Simulation summary

Q: What does r²SCAN+rVV10 give for monoclinic VP2O7 (P2_1)?
A: The heat of formation is -2.46 eV per atom.

Q: What does DFT-HSE06 give for tetragonal Ag2BaZrS4 (silver barium zirconium sulfide) (I-42m)?
A: The computed band-gap energy is 1.76 eV.

Task: estimate the r²SCAN+rVV10 result for GdScF6 (R-3).
Answer: crystal density 4.23 g/cm³, energy above the convex hull of competing phases 95 meV/atom and cohesive energy 6.00 eV per atom

Task: estimate the DFT-PBE result for cubic sodium hexafluorotantalate (NaTaF6) (Fm-3m).
Answer: total magnetic moment per atom 0.00 Bohr magnetons per atom